compound & case & theory & remark & stable charge state across the a-InGa$_{3}$Zn$_{2}$O$_{8}$ band gap [e] \\
\hline
Ga_Al near the a-Al$_{2}$O$_{3}$/a-InGa$_{3}$Zn$_{2}$O$_{8}$ interface & d = 0.2 Å from interface 1 into a-InGa$_{3}$Zn$_{2}$O$_{8}$, local coordination 5 × O & HISS & one site in one model; shallow levels aren't counted & 0.00 \\
C_O + H near the interface of amorphous HfO$_{2}$ on amorphous InGa$_{3}$Zn$_{2}$O$_{8}$ & 0.1 Å from interface 1 on the amorphous HfO$_{2}$ side & DFT-r2SCAN & one site in one model; shallow levels aren't counted; the passivant doesn't stay bonded at the defect; includes a wider rearrangement of the stack & 7 \\